Calculated properties

Formula  Case  Functional  Remark  Highest zone-center phonon [cm⁻¹]
HfSTe  free-standing 2D crystal, strained +0.5% along both in-plane axes  PET-MAD-S 1.6 (machine-learned potential)  without LO-TO splitting  278